Calculated properties

HISS run on cubic InP [F-43m], interstitial hydrogen atom (H_i), M_tot = 1 μ_B at q = 0, M_tot = 0 μ_B at q = -1, metastable state at q = 0 (remark: one charge is never the lowest (negative U); such values missed their lab check) finished: photoluminescence linewidth at 0 K for recombination of a conduction-band electron with the defect in charge state 0 = 0.17 eV
HISS run on baddeleyite-type HfO2, chromium atom occupying a hafnium lattice site (Cr_Hf), total magnetic moment 2 μB for q = +2 and 1 μB for q = +1 (remark: the same atoms are lower as another defect; such values missed their lab check) finished: photoluminescence linewidth at 0 K for recombination of a conduction-band electron with the defect in charge state +2 = 0.38 eV
HISS run on β-Si3N4, bismuth atom occupying a silicon lattice site (Bi_Si), M_tot = 1 μ_B at q = 0, M_tot = 0 μ_B at q = -1, metastable state at q = -1 (remark: one charge is never the lowest (negative U); such values missed their lab check) finished: photoluminescence linewidth at 0 K for recombination of a conduction-band electron with the defect in charge state 0 = 0.48 eV, full width at half maximum of the emission band at 0 K for hole capture at charge -1 = 0.50 eV
r2SCAN run on 4H-SiC [P63mc], interstitial Ti, net spin 0 μB at charge +4 and 1 μB at charge +3 (remark: an unsure charge correction; one charge would lose its carrier to a band; such values missed their lab check) finished: photoluminescence linewidth at 0 K for recombination of a conduction-band electron with the defect in charge state +4 = 0.36 eV
HISS run on wurtzite GaN, tantalum atom occupying a gallium lattice site (Ta_Ga), total magnetic moment 0 μB for q = +2 and 1 μB for q = +1 (remark: such values missed their lab check) finished: full width at half maximum of the emission band at 0 K for hole capture at charge +1 = 0.46 eV
HISS run on monoclinic Ga2O3, tungsten atom occupying a gallium lattice site (W_Ga), 6-coordinate Ga site, mean Ga–O bond length 2.00 Å, spin-only moments 0 μB (charge +3) and 1 μB (charge +2) (remark: the host also self-traps holes; such values missed their lab check) finished: full width at half maximum of the emission band at 0 K for hole capture at charge +2 = 0.56 eV
HISS run on diamond cubic Si [Fd-3m], vacancy of Si next to interstitial H, net spin 1 μB at charge 0 and 2 μB at charge -1 (remark: the spin is unsure; such values missed their lab check) finished: photoluminescence linewidth at 0 K for recombination of a conduction-band electron with the defect in charge state 0 = 0.14 eV
HSE06 run on wurtzite AlN [P6_3mc], cadmium atom occupying an aluminum lattice site (Cd_Al), total magnetic moment 2 μB for q = +1 and 1 μB for q = 0 (remark: such values missed their lab check) finished: photoluminescence linewidth at 0 K for recombination of a conduction-band electron with the defect in charge state +1 = 0.43 eV
HISS run on indium gallium zinc oxide InGaZnO4 [P2/m], vacant zinc site (Va_Zn), ordered cations, spin moment of 1 μB in the -1 charge state and 0 μB in the -2 charge state (remark: one charge is never the lowest (negative U); such values missed their lab check) finished: photoluminescence linewidth at 0 K for recombination of a conduction-band electron with the defect in charge state -1 = 0.54 eV
HSE06 run on zinc-blende SiGe [F-43m], cadmium atom occupying a silicon lattice site (Cd_Si), ordered compound, not a random alloy, M_tot(q = -1) = 1 μB, M_tot(q = -2) = 0 μB (remark: such values missed their lab check) finished: photoluminescence linewidth at 0 K for recombination of a conduction-band electron with the defect in charge state -1 = 0.13 eV, full width at half maximum of the emission band at 0 K for hole capture at charge -2 = 0.07 eV
r2SCAN run on α-Ge, substitutional cobalt impurity (Co_Ge), total magnetic moment 1 μB for q = 0 and 2 μB for q = -1 (remark: may be a broken-symmetry spin state; depends on the cell's size; such values missed their lab check) finished: full width at half maximum of the emission band at 0 K for hole capture at charge -1 = 0.03 eV